{"formula": "bare W(110) slab", "case": "reaction HfCp(NMe2)3 → C11H22HfN3* + H* (by C-H scission; HfCp(NMe2)3 = (cyclopentadienyl)tris(dimethylamido)hafnium) at a full inhibitor layer of aniline (bound by aniline → C6H6N* + ½ H2; 2.7 per nm²), less one molecule per cell,, in-plane cell area 1.48 nm², pressure of the gas 10 Pa", "xc": "transition-state theory on rev-vdW-DF2//r2SCAN+rVV10", "remark": "not checked against measurements; an unconfirmed saddle; assumes that the H is carried off; its electronic state is in doubt; with estimated vibrations", "base-10 logarithm of the per-site net rate in s⁻¹ at 150 °C, assuming no competing reactions": 2.7, "base-10 logarithm of the per-site net rate in s⁻¹ at 250 °C, assuming no competing reactions": 0.9, "base-10 logarithm of the per-site net rate in s⁻¹ at 350 °C, assuming no competing reactions": -0.4}
{"formula": "bare TiN(100)", "case": "reaction MoO2Cl2 → MoO2Cl* + Cl* at a full inhibitor layer of methanesulfonic acid (bound by MeSO3H → CH3SO3* + ½ H2; 5.6 per nm²), 1.78 nm² cell", "xc": "optB88-vdW//r2SCAN+rVV10", "remark": "not checked against measurements; from a constrained structure, not a true saddle; its electronic state is in doubt", "TS energy relative to separated reactants [eV]": 4.49, "E_a from the adsorbed state [eV]": 5.00, "E_TS(inhibited) − E_TS(uninhibited), each at its best site [eV]": 7.97}
{"formula": "bare Ru(0001) slab", "case": "reaction [C9H15N2]* + HfCl4 → Cl* + [C9H15N2]HfCl3* at a full inhibitor layer of 1,3-diisopropylimidazol-2-ylidene (bound by IiPr → C9H15N2* + ½ H2; 1.9 per nm²), in-plane cell area 1.57 nm², pressure of the gas 10 Pa", "xc": "transition-state theory on rev-vdW-DF2//r2SCAN+rVV10", "remark": "not checked against measurements; with estimated vibrations", "base-10 logarithm of the per-site net rate in s⁻¹ at 150 °C, assuming no competing reactions": -21.3, "base-10 logarithm of the per-site net rate in s⁻¹ at 250 °C, assuming no competing reactions": -17.4, "base-10 logarithm of the per-site net rate in s⁻¹ at 350 °C, assuming no competing reactions": -14.9}
{"formula": "amorphous SiO2 with 4.1 OH per nm²", "case": "MoO2Cl2 adsorbed on a full inhibitor layer of benzoic acid (bound by PhCOOH + OH* → C7H5O2* + H2O; 3.4 per nm²), 1.45 nm² cell, gas at 10 Pa", "xc": "transition-state theory on r2SCAN+rVV10", "remark": "not checked against measurements; one patch of a glass that a learned potential made; the slab has a lower form; with estimated vibrations", "log10 of the equilibrium fractional coverage of the molecular (non-dissociated) precursor state at 400 °C, ignoring its reactions": -9.7}
{"formula": "bare Cu(111)", "case": "(tert-butylimido)tris(dimethylamido)tantalum adsorbed on a full inhibitor layer of aniline (bound by aniline → C6H6N* + ½ H2; 5.4 per nm²), less one molecule per cell,, 1.48 nm² cell, gas at 10 Pa", "xc": "transition-state theory on rev-vdW-DF2//r2SCAN+rVV10", "remark": "not checked against measurements; with estimated vibrations", "log10 of the equilibrium fractional coverage of the molecular (non-dissociated) precursor state at 250 °C, ignoring its reactions": -10.9}
{"formula": "amorphous HfO₂ with 6.7 OH per 100 Å² of surface", "case": "reaction O-H* + HfCl4 → O-HfCl3* + HCl at a full inhibitor layer of 1,2-ethanedithiol (bound by ethanedithiol + OH* → C2H5S2* + H2O; 3.3 per nm²), simulation cell cross-section 1.19 nm²", "xc": "rev-vdW-DF2//r2SCAN+rVV10", "remark": "not checked against measurements; an unconfirmed saddle; one patch of a glass that a learned potential made", "TS energy relative to separated reactants [eV]": 0.26, "E_a from the adsorbed state [eV]": 1.26, "E_TS(inhibited) − E_TS(uninhibited), each at its best site [eV]": 1.57}
{"formula": "a-Si₂N₂O surface with 1.7 NH₂ nm⁻², 3.4 OH nm⁻² and 3.4 NH nm⁻²", "case": "reaction N-H* + Hf(NMe2)4 → N-Hf(NMe2)3* + HNMe2 (Hf(NMe2)4 = tetrakis(dimethylamido)hafnium) at a full inhibitor layer of (dimethylamino)trimethylsilane (bound by SiMe3(NMe2) + H* → SiC3H9* + C2H7N; 2.5 per nm²), in-plane cell area 1.18 nm², pressure of the gas 10 Pa", "xc": "transition-state theory on optB88-vdW//r2SCAN+rVV10", "remark": "not checked against measurements; its edge-sharing tetrahedra may be unusually reactive; one patch of a glass that a learned potential made; the slab has a lower form; with estimated vibrations", "Arrhenius activation energy referenced to the adsorbed state at 250 °C [eV]": 2.16, "log10 of the first-order rate constant for reaction of the adsorbed species, in s⁻¹, at 250 °C": -14.8, "log10 k_r (reverse reaction, k_r in s⁻¹) at 250 °C": 9.4, "log10 of the reaction probability per surface collision at 250 °C": -25.9}